Q: What does hybrid DFT (HSE06) give for Re substituting for Si in chalcopyrite MgSiP2 (I-42d) (1 in 8)?
A: The calculated widest band gap in the vicinity of the Fermi level is 0.763 eV, the calculated E_LUMO − E_HOMO is 0.763 eV, the net spin magnetisation per cell is 1 μ_B and the largest single-site spin moment (m_max) is 0.681 μ_B.
When undoped MgSiP2 (chalcopyrite, I-42d) is measured, the band gap is 2.03 eV.

Q: What does hybrid DFT (HSE06) give for a neutral Ta-on-Fe antisite in Mg2FeTaO6 (R3) (40-atom cell) (remark: not the ground state)?
A: The calculated widest band gap in the vicinity of the Fermi level is 2.233 eV, the calculated E_LUMO − E_HOMO is 0.042 eV, the net spin magnetisation per cell is 13 μ_B and the largest single-site spin moment (m_max) is 3.740 μ_B.

Task: estimate the r2SCAN+D3(BJ) result for a neutral S vacancy (site 1 of 4) in TiSnS4 (P-3m1) (36-atom cell) (remark: doubtful).
Answer: calculated widest band gap in the vicinity of the Fermi level 0.296 eV

Q: What does hybrid DFT (HSE06) give for P at the N position (6-fold site) in LaTaN2O (Fmm2, no. 42) (1 out of 16)?
A: The calculated widest band gap in the vicinity of the Fermi level is 1.669 eV and the calculated E_LUMO − E_HOMO is 1.669 eV.
Experimentally, undoped LaTaN2O (phase not stated) has an optical gap of 2.0 eV (powder, diffuse reflectance onset).

Task: estimate the hybrid DFT (HSE06) result for the neutral Ar interstitial in Ba6HfO8 (Fm-3m, no. 225) (30 atoms/cell).
Answer: calculated widest band gap in the vicinity of the Fermi level 3.805 eV and calculated E_LUMO − E_HOMO 3.805 eV

Task: estimate the HSE06+D3(BJ) result for P at the S position (6-fold site) in Bi3TeS2 (P-3m1, no. 164) (1 out of 12).
Answer: calculated widest band gap in the vicinity of the Fermi level 0.211 eV and calculated E_LUMO − E_HOMO 0.000 eV

Task: estimate the DD-RSH-CAM result for Mg4CdZn3O8 (Pm).
Answer: calculated widest band gap in the vicinity of the Fermi level 4.503 eV and calculated E_LUMO − E_HOMO 4.503 eV

Task: estimate the LAK result for Ga at the Al position in ordered AlAs0.5Sb0.5 (I-42d, no. 122) (Ga doping level: 5%).
Answer: calculated widest band gap in the vicinity of the Fermi level 1.828 eV and calculated E_LUMO − E_HOMO 1.828 eV

Q: What does hybrid DFT (HSE06) give for I substituting for At (site 1 of 4) in CdAt3 (C2) (1 in 24)?
A: The calculated widest band gap in the vicinity of the Fermi level is 2.333 eV and the calculated E_LUMO − E_HOMO is 2.333 eV.

Task: estimate the hybrid DFT (HSE06) result for a neutral Kr interstitial in CsCdTlCl6 (P312) (27-atom cell).
Answer: calculated widest band gap in the vicinity of the Fermi level 3.802 eV and calculated E_LUMO − E_HOMO 3.802 eV

Q: What does PBE0 give for Au at the In position in corundum-type indium oxide (Au doping level: 25%)?
A: The calculated widest band gap in the vicinity of the Fermi level is 2.290 eV, the calculated E_LUMO − E_HOMO is 2.290 eV, the net spin magnetisation per cell is 2 μ_B and the largest single-site spin moment (m_max) is 0.949 μ_B.
As measured, undoped In2O3 (corundum type, R-3c) has a band gap of 3.0 eV (approximate).

Q: What does DD-r2SCANH give for Te at the Se position in GeSe2 (germanium diselenide) (I-42d, no. 122) (1 out of 32)?
A: The calculated widest band gap in the vicinity of the Fermi level is 2.822 eV and the calculated E_LUMO − E_HOMO is 2.822 eV.
Experimentally, undoped GeSe2 (amorphous) has an optical gap of 2.25 eV.

Q: What does MS0 give for CdAlSbTe (R3m)?
A: The calculated widest band gap in the vicinity of the Fermi level is 1.438 eV and the calculated E_LUMO − E_HOMO is 1.438 eV.

Task: estimate the r2SCANh result for a neutral missing Na atom in CsNa2H2F (Immm, no. 71) (30 atoms/cell) (remark: doubtful: the moment doesn't fit the electron count, so bands are partly filled on this k-mesh).
Answer: calculated widest band gap in the vicinity of the Fermi level 3.437 eV, calculated E_LUMO − E_HOMO 0.000 eV, net spin magnetisation per cell 0.750 μ_B and largest single-site spin moment (m_max) 0.061 μ_B

Q: What does r2SCAN+D4 give for Sb at the Se position in RbLiZnSe2 (I-4m2, no. 119) (1 out of 18) (remark: doubtful)?
A: The calculated widest band gap in the vicinity of the Fermi level is 1.042 eV.

Q: What does hybrid DFT (HSE06) give for a neutral missing Zn atom (site 1 of 2) in Mg3Cd2Zn2O7 (Cm, no. 8) (42 atoms/cell)?
A: The calculated widest band gap in the vicinity of the Fermi level is 1.459 eV, the calculated E_LUMO − E_HOMO is 0.222 eV, the net spin magnetisation per cell is 2 μ_B and the largest single-site spin moment (m_max) is 0.725 μ_B.